First-principles data

r2SCAN meta-GGA gives LaY15O24 (space group C2) a single-crystal elastic constant C44 of 74.4 GPa, a single-crystal elastic constant C55 of 53.0 GPa, a single-crystal elastic constant C66 of 68.5 GPa, a single-crystal elastic constant C15 of -0.3 GPa, a single-crystal elastic constant C25 of 0.0 GPa and a single-crystal elastic constant C35 of -0.1 GPa.